PBEsol gives a V_O (q = 0) center (site 2 of 3) in ordered Sn0.75Ge0.25O2 in Cmmm, no. 65 (24-site supercell) a mean outward shift of the defect site's first shell of neighbours of -0.154 Å and a largest shift of a host atom of 0.620 Å.

PBEsol gives a neutral Hf vacancy in HfZrTiN3 in P3m1 (24-atom cell) a mean outward shift of the defect site's first shell of neighbours of 0.083 Å and a largest shift of a host atom of 0.114 Å.

r²SCAN gives a neutral Sn-on-Ge antisite in SnGe in Pmma (32-atom cell) a mean outward shift of the defect site's first shell of neighbours of 0.137 Å and a largest shift of a host atom of 0.138 Å.

r²SCAN predicts that a V_O (q = 0) center in ScAlO3 in R3c, no. 161 (70-site supercell) has a mean outward shift of the defect site's first shell of neighbours of -0.013 Å and a largest shift of a host atom of 0.051 Å.

r²SCAN gives a W_Ti (q = 0) center (site 2 of 2) in WTi3C4 in R-3m, no. 166 (32-site supercell) a mean outward shift of the defect site's first shell of neighbours of -0.010 Å and a largest shift of a host atom of 0.026 Å.

PBE predicts that a V_Cu (q = 0) center (next to 8 Al and 2 Cu) in RhCu3Al8 in C2, no. 5 (36-site supercell) has a mean outward shift of the defect site's first shell of neighbours of -0.052 Å and a largest shift of a host atom of 0.114 Å.

PBEsol gives a Cd_Zn (q = 0) center (site 2 of 2) in ordered Cd0.5Zn0.5S in P3m1, no. 156 (32-site supercell) a mean outward shift of the defect site's first shell of neighbours of 0.139 Å and a largest shift of a host atom of 0.142 Å.

PBEsol gives a V_Zn (q = 0) center (site 1 of 5) in CdZn5S6 in P3m1, no. 156 (36-site supercell) a mean outward shift of the defect site's first shell of neighbours of -0.055 Å and a largest shift of a host atom of 0.095 Å.

r²SCAN gives a V_O (q = 0) center (site 3 of 4) in Mg4CdZnO6 in P2/m, no. 10 (24-site supercell) a mean outward shift of the defect site's first shell of neighbours of 0.024 Å and a largest shift of a host atom of 0.030 Å.

PBEsol predicts that a V_O (q = 0) center (site 4 of 4) in Ca2GeO4 in P2_1/c, no. 14 (28-site supercell) has a mean outward shift of the defect site's first shell of neighbours of -0.397 Å and a largest shift of a host atom of 0.423 Å.

PBE predicts that a V_O (q = 0) center (site 2 of 8) in ordered Mg0.125Zn0.875O in Pm, no. 6 (32-site supercell) has a mean outward shift of the defect site's first shell of neighbours of -0.133 Å and a largest shift of a host atom of 0.279 Å.

r²SCAN predicts that a V_Te (q = 0) center (6-fold site) in PbGe2SeTe2 in P3m1, no. 156 (24-site supercell) has a mean outward shift of the defect site's first shell of neighbours of -0.204 Å and a largest shift of a host atom of 1.147 Å.

PBE predicts that a neutral Zn vacancy in B2 TiZn in Pm-3m (32-atom cell) has a mean outward shift of the defect site's first shell of neighbours of -0.128 Å and a largest shift of a host atom of 0.128 Å.

PBE predicts that a V_S (q = 0) center (site 5 of 6) in MgHg2Zn3S6 in Cm, no. 8 (24-site supercell) has a mean outward shift of the defect site's first shell of neighbours of -0.130 Å and a largest shift of a host atom of 0.724 Å.

r²SCAN predicts that a V_Ti (q = 0) center in Cd2TiSnO6 in R3, no. 146 (40-site supercell) has a mean outward shift of the defect site's first shell of neighbours of 0.249 Å and a largest shift of a host atom of 0.296 Å.

r²SCAN predicts that a V_C (q = 0) center (next to 3 Ge and 1 Si) in ordered Ge1.5Si1.5C in P3m1, no. 156 (32-site supercell) has a mean outward shift of the defect site's first shell of neighbours of -0.176 Å and a largest shift of a host atom of 0.701 Å.